S1 Se1 Sn2, 2D sheet
functional: revTPSS
remark: doubtful: the k-points may have missed a band edge, or a crossing of bands
ionization energy: 4.49 eV

Sc2 Se4 Sn1, 2D sheet
functional: DFT-PBE
remark: doubtful
ionization energy: 5.90 eV

diantimony tritelluride, 2D sheet
functional: SCAN
ionization energy: 5.07 eV

germanium(II) selenide, 2D sheet, +2.25% uniaxial strain along a shortest lattice vector
functional: DFT-r2SCAN
ionization energy: 4.50 eV

PbMnCl2I2, sheet, +2.4% biaxial strain in its plane
functional: DFT-PBEsol
ionization energy: 5.94 eV

Mo1 S4 W1, 2D sheet
functional: DFT-r2SCAN
ionization energy: 6.02 eV

Mo1 Te4 W1, 2D sheet, -2% biaxial strain in its plane
functional: PBE0@PBE
ionization energy: 5.23 eV

W2MoS5Se, sheet
functional: DFT-PBEsol
remark: doubtful
ionization energy: 5.82 eV